| formula | space group | theory | alloy formation enthalpy from the R3m parent compounds Zn2SeTe and Zn2SeS [meV/atom] |
|---|---|---|---|
| SSe2TeZn4 | Pm | r2SCAN meta-GGA | 18.11 |